Calculated properties

Task: estimate the RPBE on r²SCAN geometries result for a Hf atom occupying a Nb lattice site in hexagonal NbN in P-6m2 (element-rich limits at μi = μi(pure element) or where a vacancy formation energy reaches zero, other compounds neglected) (remark: not checked against measurements).
Answer: defect formation energy of dissolved Hf, Nb-rich chemical potentials, bulk Hf reference -0.29 eV and defect formation energy of dissolved Hf, N-rich chemical potentials, bulk Hf reference -2.20 eV

Task: estimate the r²SCAN result for Au on Nb's site in Nb4N3 in I4/mmm (the lowest of the inequivalent sites, rich limits set by the pure elements or spontaneous vacancies, ignoring other compounds) (remark: not checked against measurements).
Answer: defect formation energy of dissolved Au, Nb-rich chemical potentials, bulk Au reference 3.52 eV and defect formation energy of dissolved Au, N-rich chemical potentials, bulk Au reference 1.89 eV

Task: estimate the optB86b-vdW on r²SCAN geometries result for interstitial Ga in tetragonal Ta4N5 in I4/m (remark: not checked against measurements).
Answer: solution energy of Ga relative to bulk Ga 2.95 eV

Task: estimate the HSE06 on r²SCAN geometries result for an extra Sc atom in porous organosilicate glass (SiCOH) with two methyl groups to three Si (in charge state +2, EF = (E_VBM + E_CBM)/2, averaged over the most favourable site per cell) (remark: not checked against measurements; the glass is a bond-switching model).
Answer: incorporation energy relative to an isolated Sc atom -3.31 eV

Q: What does r²SCAN give for a Bi atom occupying a B lattice site in hexagonal ZrB2 in P6/mmm (remark: not checked against measurements; may not be converged with the cell's size)?
A: The Bi impurity formation energy, referenced to bulk Bi and bulk B is 10.03 eV.

Task: estimate the r²SCAN+rVV10 on r²SCAN geometries result for rhodium interstitial in amorphous Ta2O5 (charge state 0, averaged over the lowest-energy site in each cell) (remark: not checked against measurements; a learned potential made the glass).
Answer: solution energy relative to bulk Rh 2.21 eV and incorporation energy relative to an isolated Rh atom -3.57 eV

Task: estimate the optB86b-vdW on r²SCAN geometries result for a Si atom occupying a Zr lattice site in cubic ZrC in Fm-3m (element-rich limits at μi = μi(pure element) or where a vacancy formation energy reaches zero, other compounds neglected) (remark: not checked against measurements).
Answer: defect formation energy of dissolved Si, Zr-rich chemical potentials, bulk Si reference 4.79 eV and defect formation energy of dissolved Si, C-rich chemical potentials, bulk Si reference 3.60 eV

Q: What does rev-vdW-DF2 on r²SCAN+rVV10 geometries give for one NH3 molecule in amorphous TiSi2O6 (at one cell's lowest site, centred 2.28 Å from the nearest atom of the undisturbed glass, closest contact N to Si 1.95 Å) (remark: not checked against measurements; a learned potential made the glass)?
A: The gas insertion energy E_ins (w.r.t. the free gas, negative for binding) is -0.98 eV.